formula  system  theory  result
gaseous SiBrI3  name: bromotriiodosilane  ωB97M-V//ωB97X-D3(BJ)  ΔE for cation relaxation from the neutral equilibrium structure to a rearranged structure -0.47 eV; energy change on structural relaxation of the anion after vertical electron attachment -0.95 eV
gaseous Si(NH2)(OMe)  name: amido(methoxo)silicon  ωB97M-V//ωB97X-D3(BJ)  energy change of the cation on relaxation from the neutral geometry -0.54 eV
gaseous AgBr  name: silver monobromide  ωB97M-V//ωB97X-D3(BJ)  energy change of the cation on relaxation from the neutral geometry -0.08 eV; energy change on structural relaxation of the anion after vertical electron attachment -0.10 eV
gaseous SiMe(NH2)2  name: diamido(methyl)silicon  ωB97M-V//ωB97X-D3(BJ)  energy change of the cation on relaxation from the neutral geometry -1.46 eV; energy change on structural relaxation of the anion after vertical electron attachment -0.63 eV
gaseous AsF  name: arsenic monofluoride  ωB97M-V//ωB97X-D3(BJ)  energy change of the cation on relaxation from the neutral geometry -0.11 eV; energy change on structural relaxation of the anion after vertical electron attachment -0.10 eV
gaseous BCl  name: boron monochloride  ωB97M-V//ωB97X-D3(BJ)  energy change of the cation on relaxation from the neutral geometry -0.23 eV
gaseous Rh(thd)(CO)  name: carbonyl(2,2,6,6-tetramethyl-3,5-heptanedionato)rhodium  ωB97M-V//ωB97X-D3(BJ)  energy change of the cation on relaxation from the neutral geometry -0.23 eV; energy change on structural relaxation of the anion after vertical electron attachment -0.47 eV
gaseous RuO2Br2  name: dibromodioxoruthenium  ωB97M-V//ωB97X-D3(BJ)  energy change of the cation on relaxation from the neutral geometry -0.20 eV; energy change on structural relaxation of the anion after vertical electron attachment -0.40 eV
gaseous GaCl3(OH2)  name: aquatrichlorogallium  ωB97M-V//ωB97X-D3(BJ)  energy change of the cation on relaxation from the neutral geometry -0.91 eV; negative of the anion's reorganization energy from the neutral geometry (anion fragments into a loose complex) -1.37 eV
gaseous P(tBu)Cl2  name: (tert-butyl)dichlorophosphine  ωB97M-V//ωB97X-D3(BJ)  energy change of the cation on relaxation from the neutral geometry -0.56 eV
gaseous Si(iPr)Cl2  name: dichloro(isopropyl)silicon  ωB97M-V//ωB97X-D3(BJ)  energy change of the cation on relaxation from the neutral geometry -1.10 eV; energy change on structural relaxation of the anion after vertical electron attachment -0.91 eV
gaseous Ga(EtCp)Me  name: (ethylcyclopentadienyl)(methyl)gallium  ωB97M-V//ωB97X-D3(BJ)  energy change of the cation on relaxation from the neutral geometry -1.63 eV; anion energy change on relaxation from the neutral geometry (with rearrangement) -0.81 eV